1. excess fluorine atom in a-W36Si14N50, not ZPE-corrected, mean across cells: PBEsol on rescaled r²SCAN geometries (remark: not checked against measurements; a cell of the glass isn't fully settled; the settled glass's own saddles weren't calculated, which makes the barrier unsure; an unconverged hop may be higher; for H in metallic glasses such barriers are mostly above the measured ones; a learned potential made the glass) activation energy of permeation (per atom, from F2 gas) -0.55 eV
2. excess helium atom in a-Ti42Si8N50, in one cell, at the highest saddle of the easiest endless path, with nearby atoms Ti 1.80, N 1.97, Ti 2.07, Ti 2.11 Å away, without zero-point energy: RPBE on rescaled r²SCAN geometries (remark: not checked against measurements; a cell of the glass isn't fully settled; the settled glass's own saddles weren't calculated, which makes the barrier unsure; for H in metallic glasses such barriers are mostly above the measured ones; a learned potential made the glass) activation energy of permeation (per atom, from He gas) 3.04 eV, activation energy of diffusion 2.41 eV
3. excess oxygen atom in a-Ru80P20, not ZPE-corrected, mean across cells: r²SCAN (remark: not checked against measurements; for H in metallic glasses such barriers are mostly above the measured ones; a learned potential made the glass) activation energy of permeation (per atom, from triplet O2 gas) 0.76 eV
4. excess oxygen atom in a-Ru50Ti50, in one cell, at the highest saddle of the easiest endless path, with nearby atoms Ti 2.01, Ti 2.05, Ru 2.08, Ti 2.13, Ru 2.31 Å away, without zero-point energy: PBEsol on rescaled r²SCAN geometries (remark: not checked against measurements; for H in metallic glasses such barriers are mostly above the measured ones; a learned potential made the glass) activation energy of permeation (per atom, from triplet O2 gas) -2.43 eV, activation energy of diffusion 1.99 eV
5. excess nitrogen atom in a-Ru72B28, in one cell, at the highest saddle of the easiest endless path, with nearby atoms Ru 1.88, Ru 1.90, Ru 1.93, Ru 1.97, Ru 2.32 Å away, without zero-point energy: PBEsol on rescaled r²SCAN geometries (remark: not checked against measurements; for H in metallic glasses such barriers are mostly above the measured ones; a learned potential made the glass) activation energy of permeation (per atom, from N2 gas) 1.79 eV, activation energy of diffusion 1.71 eV
6. excess argon atom in a-Ta2N, in one cell, at the highest saddle of the easiest endless path, with nearby atoms Ta 2.42, Ta 2.44, Ta 2.51, N 2.58, N 2.59, N 2.61, Ta 2.72, Ta 3.01, Ta 3.01 Å away, without zero-point energy: r²SCAN (remark: not checked against measurements; for H in metallic glasses such barriers are mostly above the measured ones; a learned potential made the glass) activation energy of permeation (per atom, from Ar gas) 9.01 eV
7. excess boron atom in a-Ti42Si8N50, in one cell, at the highest saddle of the easiest endless path, with nearby atoms N 1.50, N 1.55, Ti 2.24, Ti 2.44, Ti 2.44, Ti 2.46, Ti 2.83 Å away, without zero-point energy: r²SCAN (remark: not checked against measurements; an unconverged hop may be higher; for H in metallic glasses such barriers are mostly above the measured ones; a learned potential made the glass) activation energy of permeation (per atom, from α-rhombohedral B) 1.96 eV, activation energy of diffusion 3.16 eV
8. excess oxygen atom in a-Mo36Si18N46, in a single cell, highest saddle point of the easiest unbounded migration path, Mo neighbours at 1.91, 1.98, 2.03, 2.04 Å, ZPE-uncorrected: RPBE on rescaled r²SCAN geometries (remark: not checked against measurements; the glass itself settled at a saddle, which makes this unsure; for H in metallic glasses such barriers are mostly above the measured ones; a learned potential made the glass) activation energy of permeation (per atom, from triplet O2 gas) 0.16 eV
9. excess nitrogen atom in a-Ta50C25N25, single configuration, highest saddle point along the easiest infinite (percolating) pathway, C/Ta/Ta/Ta neighbours at 1.48/2.06/2.06/2.09 Å, no zero-point correction: r²SCAN (remark: not checked against measurements; a cell of the glass isn't fully settled; the settled glass's own saddles weren't calculated, which makes the barrier unsure; exchange with the host's own atoms wasn't searched, and may be easier; for H in metallic glasses such barriers are mostly above the measured ones; a learned potential made the glass) activation energy of permeation (per atom, from N2 gas) 1.38 eV
10. excess boron atom in a-Ti37Al27C36, in one cell, at the highest saddle of the easiest endless path, with nearby atoms Al 2.15, Ti 2.21, Al 2.28, Ti 2.29 Å away, without zero-point energy: r²SCAN (remark: not checked against measurements; for H in metallic glasses such barriers are mostly above the measured ones; a learned potential made the glass) activation energy of permeation (per atom, from α-rhombohedral B) 1.16 eV, activation energy of diffusion 2.18 eV
11. excess oxygen atom in a-VN, begun with parallel moments, in one cell, at the highest saddle of the easiest endless path, with nearby atoms V 1.93, V 1.98, V 2.00 Å away, without zero-point energy: r²SCAN on rescaled PBEsol geometries (remark: not checked against measurements; this functional tends to overestimate metals' moments; for H in metallic glasses such barriers are mostly above the measured ones; a learned potential made the glass) activation energy of permeation (per atom, from triplet O2 gas) -1.30 eV
12. excess helium atom in a-Ti35Si22N43, one amorphous cell, bottleneck saddle of the minimum-barrier percolation path, Ti 1.93 Å, Ti 2.21 Å, N 2.25 Å nearby, zero-point energy excluded: RPBE on rescaled r²SCAN geometries (remark: not checked against measurements; for H in metallic glasses such barriers are mostly above the measured ones; a learned potential made the glass) activation energy of permeation (per atom, from He gas) 2.77 eV